Calculated properties

formula  space group  system  method  remark  result
Mo2TiSe6  -  sheet  DFT-PBE  -  work function 5.12 eV
CdSnSi2O6  C2/c  +1.2% biaxial strain in the (001) plane  HSE06@PBE  -  calculated E_g^dir 4.080 eV
Al3Sb2As  #156  -  DFT-PBE  -  ΔE_f -0.24 eV atom⁻¹
TaTiC2  #166  -  DFT-PBE  -  D(E) averaged from about 0.2 eV below to about 0.2 eV above E_F 0.296 states/eV per atom; average electron speed at the Fermi level 6.751 10⁵ m/s
W3MoSe8  Pmm2  -  DFT-PBEsol  -  calculated bandgap energy 0.77 eV
GeSiAs2O  #9  (100) plane strained biaxially by -1.2%  DFT-PBEsol  -  cell volume per atom 19.9 A^3/atom
Zn4YBa2O8  #65  keeping the Ba2YCu4O8 lattice  DFT-r2SCAN  doubtful: the average over energy may be far from the value at the Fermi level itself, and can even change the other way  D(E) averaged from about 0.4 eV below to about 0.4 eV above E_F 0.196 states/eV per atom
Ag2CoAl  P4/mmm  at 6 GPa  rev-vdW-DF2  -  cell volume per atom 14.3 A^3/atom
AlGaSb2  #31  -  SevenNet-l3i5 (machine-learned potential)  -  ΔE_f -0.15 eV atom⁻¹
Sb2Te3  -  sheet  PBE+D3(BJ)  -  m_e* 0.10 mₑ
Cd4S3Se  #38  +3% [010] uniaxial strain  AM05  -  energy difference ΔE with respect to the unstrained lattice 3.288 meV atom⁻¹; uniaxial stress (+ tensile, − compressive) 1.359 GPa
BiSbSe3  Cm  -  r2SCAN+rVV10  -  m_h* (harmonic average over directions) 0.356 mₑ
BeBrCl  Ima2  +2% uniaxial strain along [001]  DFT (LDA)  -  m_e* 0.32 mₑ
Mn2Ni4HgGe  R-3m  -  DFT (LDA)  -  net magnetic moment μ 0.96 μB/atom
Ni6V6B  #227  -  DFT-PBE  -  ΔE_f -0.14 eV atom⁻¹
TiSi  #65  +1% [100] uniaxial strain  DFT (LDA)  -  lowest zone-center optical phonon frequency (negative if imaginary) 145.8 cm^-1